formula  case  theory  effective coordination number (ECN) of Ta  mean bond length at Ta sites [Å]  effective coordination number (ECN) of Hf  mean bond length at Hf sites [Å]  effective coordination number (ECN) of Ca  mean bond length at Ca sites [Å]
Ca,Ta co-doped antipolar orthorhombic Pbca HfO₂ with 6.25% Ca and 12.5% Ta on the cation sites  relaxed lattice parameters and positions (zero stress), one Hf₂₆Ta₄Ca₂O₆₄ SQS, no configurational averaging  r²SCAN+rVV10  6.6  2.045  6.8  2.131  6.7  2.290